An In atom (bonded to 4 O; to 5 O without the defect; 2.42 Å from the defect) at an O vacancy (charge +2; the missing O was bonded to 1 In, 1 Ga and 1 Zn; nearest metals In at 2.4 Å, Zn at 2.5 Å, Ga at 3.0 Å, Ga at 3.4 Å and Zn at 3.8 Å) in amorphous InGaZnO4 of low density (4.75 g/cm³) was studied in LAK on r2SCAN geometries (remark: such values missed their lab check, which had only other elements; a learned potential made the glass; includes a lasting rearrangement of the glass), where its nuclear quadrupole interaction constant C_Q(¹¹⁵In) equals 382 MHz.